{"formula": "W2N", "sg": "I41/amd", "case": "free-standing 0.93 nm diameter [100] nanowire, 24 atoms per repeat, as W16N8", "xc": "PBEsol + non-self-consistent spin-orbit coupling on rescaled r2SCAN geometries", "DOS at E_F [states/(eV atom)]": 0.446}
{"formula": "Ru (ruthenium metal)", "sg": "P6₃/mmc", "case": "randomly placed Ni atoms on Ru sites, 3.1 defects per 100 lattice sites", "xc": "PBEsol", "DOS at E_F [states/(eV atom)]": 0.88}
{"formula": "Al₃Sc (scandium trialuminide)", "sg": "Pm3̄m", "case": "randomly placed Ta atoms on Sc sites, concentration 12% on the scandium sublattice, 2.9 per 100 sites overall", "xc": "PBEsol", "DOS at E_F [states/(eV atom)]": 0.34}
{"formula": "Mo₅₄N₃₆O₁₀ in the amorphous state", "case": "melt-and-quench method", "xc": "PBEsol", "remark": "not fully relaxed; a learned potential made the glass", "density of states at the Fermi energy N(E_F) [states/(eV atom)]": 0.48}
{"formula": "Ir", "sg": "Fm-3m", "case": "randomly placed Zn atoms on Ir sites, 2.9 per 100 lattice sites", "xc": "LDA on PBEsol geometries", "DOS at E_F [states/(eV atom)]": 0.88}
{"formula": "Al₃Cu₂", "sg": "P3̄m1", "case": "free-standing 0.41 nm thick (11-20) film, 2-layer slab", "xc": "RPBE on rescaled r2SCAN geometries", "DOS at E_F [states/(eV atom)]": 0.320}
{"formula": "MoP (molybdenum monophosphide)", "sg": "P6̄m2", "case": "free-standing 0.65 nm thick (11-20) film, slab of 4 atomic layers, ordered F adlayer (5.6 atoms/nm²) on the top surface", "xc": "PBEsol + non-self-consistent spin-orbit coupling on rescaled r2SCAN geometries", "electronic density of states D(E_F) per atom of the conducting material [states/(eV atom)]": 0.688}
{"formula": "RuSi (ruthenium monosilicide)", "sg": "Pm3̄m", "case": "free-standing 1.86 nm thick (110) film, 9-layer slab", "xc": "PBEsol on rescaled r2SCAN geometries", "DOS at E_F [states/(eV atom)]": 0.267}
{"formula": "Ta (tantalum metal)", "sg": "Im3̄m", "case": "randomly placed Ru atoms on Ta sites, 12.0 defects per 100 lattice sites", "xc": "LDA on PBEsol geometries", "DOS at E_F [states/(eV atom)]": 0.94}
{"formula": "Al3Ir", "sg": "P63/mmc", "case": "free-standing 1.35 nm diameter [2-1-10] nanowire, 40 atoms per repeat, as Al30Ir10", "xc": "RPBE on rescaled r2SCAN geometries", "DOS at E_F [states/(eV atom)]": 0.361}
{"formula": "Al₃Pt₂", "sg": "P3̄m1", "case": "free-standing 1.48 nm thick (01-12) film, 21-layer slab", "xc": "RPBE on rescaled r2SCAN geometries", "DOS at E_F [states/(eV atom)]": 0.325}
{"formula": "Mo₄₅N₃₀O₂₅ in the amorphous state", "case": "melt-and-quench method", "xc": "PBEsol", "remark": "a learned potential made the glass", "density of states at the Fermi energy N(E_F) [states/(eV atom)]": 0.42}
{"formula": "NiAl (nickel monoaluminide)", "sg": "Pm3̄m", "case": "randomly placed Cu atoms on Ni sites, concentration 50% on the nickel sublattice, 25.0 per 100 sites overall", "xc": "LDA on PBEsol geometries", "DOS at E_F [states/(eV atom)]": 0.22}
{"formula": "Ta₇₂Ti₁₈N₁₀ in the amorphous state", "case": "melt-and-quench method", "xc": "PBEsol", "remark": "a learned potential made the glass", "density of states at the Fermi energy N(E_F) [states/(eV atom)]": 0.85}
{"formula": "W (wolfram)", "sg": "Im3̄m", "case": "randomly placed Mo atoms on W sites, 25.0 defects per 100 lattice sites", "xc": "PBEsol", "DOS at E_F [states/(eV atom)]": 0.48}
{"formula": "Re (rhenium)", "sg": "P6₃/mmc", "case": "free-standing 1.12 nm thick (0001) film, 5-layer slab", "xc": "PBEsol on rescaled r2SCAN geometries", "DOS at E_F [states/(eV atom)]": 0.813}
{"formula": "Al₃Zr (zirconium trialuminide)", "sg": "I4/mmm", "case": "free-standing 1.27 nm thick (110) film, D0_23, 9 layers, both faces aluminum-terminated", "xc": "r²SCAN", "DOS at E_F [states/(eV atom)]": 0.265}
{"formula": "Mo", "sg": "Im-3m", "case": "randomly placed V atoms on Mo sites, 25.0 per 100 lattice sites", "xc": "r2SCAN on PBEsol geometries", "DOS at E_F [states/(eV atom)]": 0.49}
{"formula": "Mo₃₆Si₅₄N₁₀ in the amorphous state", "case": "melt-and-quench method", "xc": "PBEsol", "remark": "a learned potential made the glass", "density of states at the Fermi energy N(E_F) [states/(eV atom)]": 0.43}
{"formula": "ZrN", "sg": "Fm-3m", "case": "randomly placed W atoms on Zr sites, 2.9 per 100 lattice sites, or 6% of the Zr sites", "xc": "r2SCAN on PBEsol geometries", "DOS at E_F [states/(eV atom)]": 0.31}
{"formula": "NiSi2", "sg": "Fm-3m", "case": "randomly placed F atoms on Si sites, 5.8 per 100 lattice sites, or 9% of the Si sites", "xc": "LDA on PBEsol geometries", "remark": "many defects may have changed form on relaxing; not fully relaxed", "DOS at E_F [states/(eV atom)]": 0.26}
{"formula": "Ta2N", "sg": "P-3m1", "case": "free-standing 0.44 nm diameter [10-10] nanowire, 6 atoms per repeat, as Ta4N2", "xc": "r²SCAN", "remark": "magnetic here, unlike the bulk, perhaps spuriously; functionals differ widely on its moments", "broadened density of states at the Fermi level (E_F in the band gap) [states/(eV atom)]": 0.0954}
{"formula": "CuAl₂ (copper dialuminide)", "sg": "I4/mcm", "case": "randomly placed Sn atoms on Al sites, concentration 37% on the aluminum sublattice, 24.8 per 100 sites overall", "xc": "PBEsol", "DOS at E_F [states/(eV atom)]": 0.28}
{"formula": "TiSi₂ (titanium disilicide)", "sg": "Fddd", "case": "randomly placed Mg atoms on Ti sites, concentration 19% on the titanium sublattice, 6.2 per 100 sites overall", "xc": "LDA on PBEsol geometries", "DOS at E_F [states/(eV atom)]": 0.40}
{"formula": "Rh (metallic rhodium)", "sg": "Fm3̄m", "case": "randomly placed I atoms on Rh sites, 2.9 defects per 100 lattice sites", "xc": "r2SCAN on PBEsol geometries", "DOS at E_F [states/(eV atom)]": 1.2}
{"formula": "AlIr", "sg": "Pm3̄m", "case": "randomly placed F atoms on Ir sites, concentration 24% on the iridium sublattice, 11.8 per 100 sites overall", "xc": "PBEsol", "remark": "the lattice partly rebuilt itself on relaxing; not fully relaxed", "DOS at E_F [states/(eV atom)]": 0.23}
{"formula": "amorphous Mo45Si30O25", "case": "melt-quenched", "xc": "PBEsol", "remark": "its elements have begun to separate, so it may depend on the cell's size; a learned potential made the glass", "density of states at the Fermi energy N(E_F) [states/(eV atom)]": 0.46}
{"formula": "LaAl₂", "sg": "Fd3̄m", "case": "randomly placed La vacancies, concentration 18% on the lanthanum sublattice, 5.9 per 100 sites overall", "xc": "PBEsol", "DOS at E_F [states/(eV atom)]": 0.53}
{"formula": "NiSi (nickel monosilicide)", "sg": "Pnma", "case": "randomly placed Ga atoms on Si sites, concentration 24% on the silicon sublattice, 12.0 per 100 sites overall", "xc": "PBEsol", "remark": "a cell changed shape, which a film might not allow", "DOS at E_F [states/(eV atom)]": 0.25}
{"formula": "Mo₃Si (trimolybdenum silicide)", "sg": "Pm3̄n", "case": "free-standing 0.59 nm diameter [111] nanowire, wire stoichiometry Mo₁₂Si₄, 16 atoms in the 1D unit cell", "xc": "PBEsol on rescaled r2SCAN geometries", "remark": "functionals differ widely on its moments", "broadened density of states at the Fermi level (E_F in the band gap) [states/(eV atom)]": 0.400}
{"formula": "Ru₇₂W₁₈C₁₀ in the amorphous state", "case": "melt-and-quench method", "xc": "PBEsol", "remark": "one sample is partly crystalline; a learned potential made the glass", "density of states at the Fermi energy N(E_F) [states/(eV atom)]": 0.84}
{"formula": "ZrSi2", "sg": "Cmcm", "case": "free-standing 3.22 nm thick (010) film, 21 atomic layers, both faces Si-terminated and cut 2.14 Å above the next Zr layer", "xc": "RPBE on rescaled r2SCAN geometries", "DOS at E_F [states/(eV atom)]": 0.355}